DFT results

Crystal & Theory & Remark & Reaction energy with each species adsorbed separately [eV] \\
\hline
CH$_3$C(C)C(CC)CHCHCC* dissociation into CH$_3$C(C)C(C)CHCHCC* and C* on Ru(0001) & rev-vdW-DF2 & not checked against measurements & -0.53 \\